DFT-LDA predicts that Pb substituting for Cu (site 2 of 2) in Cu2SnS3 in Cc (1 in 12) has a theoretical E_LUMO − E_HOMO of 0.000 eV.